First-principles data

Within r²SCAN, Ga2AlBN2P2 (space group Pm) is found to have a mean distance from Al to its nearest neighbour of 1.844 Å and a mean distance from B to its nearest neighbour of 1.581 Å.

Al5Ga7C3 (space group P1) was studied in PBE, where its mean distance from Al to its nearest neighbour equals 2.284 Å.

Al2B4P5N (space group Cm) was studied in PBE, where its mean distance from Al to its nearest neighbour equals 1.946 Å and its mean distance from B to its nearest neighbour equals 1.779 Å.